Formula	Space group	Case	Method	Result
Fe3Sn	P63/mmc	(0001) surface, 4.3 Å film	PBE	density of states within about 0.2 eV of the Fermi level 1.115 states/eV per atom; spin polarisation near the Fermi level -68.39 %; largest spin moment on one atom 2.472 μB
PtPI	P3m1	free-standing 2D crystal, 2 layers	PBE+D3(BJ)	density of states within about 0.2 eV of the Fermi level 0.422 states/eV per atom
IrPt	Pmmn	(010) face, 11.6 Å film	r²SCAN	density of states within about 0.2 eV of the Fermi level 1.341 states/eV per atom
cobalt disilicide	P4/mmm	(110) face, 7.6 Å film	PBEsol	density of states within about 0.2 eV of the Fermi level 0.405 states/eV per atom; largest spin moment on one atom 0.000 μB
TaMoS4	Pm	-	optB88-vdW	density of states within about 0.2 eV of the Fermi level 0.438 states/eV per atom
Fe2PtNi	Pmmm	(110) surface, 6.3 Å film	PBEsol	density of states within about 0.2 eV of the Fermi level 0.855 states/eV per atom; spin polarisation near the Fermi level -68.18 %; largest spin moment on one atom 2.884 μB
PdAuSn8	C222	(010) surface, 11.5 Å film	r²SCAN	density of states within about 0.2 eV of the Fermi level 0.404 states/eV per atom
LuThAl6	P-6m2	(11-20) face, 12.6 Å film	PBEsol	density of states within about 0.2 eV of the Fermi level 0.481 states/eV per atom